Calculated properties

With r2SCAN+rVV10 with HSE06 band edges, we obtain for a film of C15 YRh₂(100) on orthorhombic antiperovskite Ba₃GeO(010) (remark: this method failed a lab check: a barrier's change between two metals on one substrate) an n-SBH of 0.790 eV and a p-SBH of -0.210 eV.
With r2SCAN+rVV10 with HSE06 band edges, we obtain for the KTaO₃(110)/Pt(001) interface an n-SBH of 0.439 eV.
Calculations on a film of hexagonal NbSe₂(0001) on orthorhombic LiC(011), coincidence cell 3 with r2SCAN+rVV10 with HSE06 band edges (remark: this method failed a lab check: a barrier's change between two metals on one substrate) yield an n-SBH of 3.69 eV and a p-SBH of 0.953 eV.
With r2SCAN+rVV10 with HSE06 band edges, we obtain for a film of cubic TiN(100) on cubic RbAu(110), coincidence cell 2 (remark: this method failed a lab check: a barrier's change between two metals on one substrate) an n-SBH of -0.179 eV and a p-SBH of 0.359 eV.